DFT (r2SCAN) run on ZrWN2 (P-6), Bi substituting for Zr (3-fold site), 11.1% Bi finished: lattice constant a = 5.306 Å, lattice constant c = 5.856 Å, mean distance from the doped site to its 3 nearest neighbours = 2.318 Å, change in volume per atom = 1.142 %
DFT-PBE run on zinc chromite (ZnCr2O4) (I4_1/amd, no. 141), F_{O} center, 1 in 16 finished: lattice constant a = 6.008 Å, lattice constant c = 8.330 Å, mean distance from the doped site to its 4 nearest neighbours = 2.172 Å, change in volume per atom = 1.694 %
DFT-PBEsol run on cesium silver bromide CsAgBr2 (P2_1/m, no. 11), S_{Br} center (4-fold site), 1 in 16 finished: lattice constant a = 4.579 Å, lattice constant b = 5.731 Å, lattice constant c = 10.07 Å, mean distance from the doped site to its 4 nearest neighbours = 2.462 Å, change in volume per atom = -1.232 %
PBE+D3(BJ) run on W3MoS5Se3 (Cm) finished: lattice constant a = 25.41 Å, lattice constant b = 3.198 Å, lattice constant c = 5.535 Å